DFT results

Compound  System  Method  Remark  Hirshfeld moment of Ca [μB]  Net spin moment [μB]
one Ca atom on free-standing monolayer 1T-TiS2 with one S vacancy in the upper face  where it lands from above  r²SCAN+rVV10  the spin state depends on the k-mesh  0.06  3.73